optPBE-vdW gives an indium sulfide(112̄0) slab [R3̄c] (9.9-Å-thick slab) an electron affinity χ of 5.93 eV.
AM05 predicts that Cd_Cr in cubic Laves phase TaCr₂ (on 1 of 16 sublattice sites) (remark: doubtful: it includes the strain energy of another functional's geometry) has a substitution energy E_sub of 2.21 eV.
PET-OMat-S+D3(BJ) (machine-learned potential) gives a sheet of BiSbTe3 [R3m] (2 layers) a cleavage energy E_cl of 0.40 J/m^2.
r²SCAN predicts that the Mn-Al-Cd compound Mn₂Al₅Cd₇ [C2] has a D(E) averaged from about 0.4 eV below to about 0.4 eV above E_F of 0.426 states/eV per atom, a spin polarization ratio near the Fermi energy of -20.07 % and a largest on-site spin moment of 3.449 μB.
r2SCAN+D3(BJ) predicts that v_V⁰ (8-fold site) in trivanadium heptoxide [Pmmn] (cell size N_atoms = 40) (remark: doubtful) has a largest on-site spin moment of 0.804 μB.
GGA-PBEsol predicts that a (112̄0) slab of Sr-Cu-Sn compound SrCu₂Sn [R3̄m] (8.9-Å-thick slab) has a surface energy of 0.93 J/m^2.
HSE predicts that V_O⁰ in Ba₃SnO (barium tin oxide) [Imma] (cell size N_atoms = 30) (remark: doubtful: the moment doesn't fit the electron count, so bands are partly filled on this k-mesh) has a calculated energy separation between the highest filled and lowest empty states of 0.000 eV, a total magnetization of the cell of 1.25 μB and a largest on-site spin moment of 0.027 μB.
HSE12s predicts that TaPd2Au [Fmmm] has a cell volume per atom of 15.7 Å3/atom.
HSE predicts that CaY2Se4 [Imma] has a calculated band gap E_g of 1.93 eV.
r²SCAN predicts that Si_Ta⁰ (site 2 of 2) in Ta₂TiSi₃C₆ [P3m1] (cell size N_atoms = 36) has a D(E) averaged from about 0.4 eV below to about 0.4 eV above E_F of 0.231 states/eV per atom.
r2SCAN+rVV10 predicts that a (001) slab of Ca₃InN₃ (calcium indium nitride) [Cmcm] (7.5-Å-thick slab) has an electron affinity χ of 3.09 eV.
SCAN gives Na_Si in trichromium silicide [Pm3̄n] (on 1 of 8 sublattice sites) a D(E) averaged from about 0.4 eV below to about 0.4 eV above E_F of 0.673 states/eV per atom.
SOGGA predicts that ZrAuGe2 [P4/nmm] (remark: doubtful: it includes the strain energy of another functional's geometry) has a formation energy of -0.56 eV/atom.
HISS predicts that ordered PdIn₀.₅Al₀.₅ [P4/mmm] (remark: doubtful) has a Fermi velocity averaged over the Fermi surface of 11.43 10⁵ m/s.
r²SCAN predicts that a neutral B interstitial in FePd3 [P63/mmc] (24-atom cell, Fe-rich) has a formation enthalpy of 0.21 eV.
HISS predicts that a (110) slab of Gd-Ag-Zn compound Gd₂AgZn [P4/mmm] (7.6-Å-thick slab) has a vacuum work function of 3.42 eV.